At the DFT-r2SCAN level, a Ga atom (bonded to 4 O; 2.98 Å from the defect) at an O vacancy holding two H (charge +2; as one H on metal and a hydroxyl; the missing O was bonded to 2 Ga and 1 Zn; nearest metals Ga at 1.9 Å, Ga at 1.9 Å, Ga at 3.5 Å, Zn at 3.8 Å and Ga at 3.8 Å) in a-Ga-Zn-O (cation ratio Ga:Zn = 1:1) (remark: such values missed their lab check; a learned potential made the glass; includes a lasting rearrangement of the glass) shows a C_Q (e²qQ/h) of ⁷¹Ga of 13.1 MHz and a η (EFG) of 0.65.